{"formula": "PtLi8S6", "sg": "R-3, rhombohedral", "xc": "r²SCAN", "density [g/cm³]": 3.14, "cohesive energy [eV/atom]": 3.60}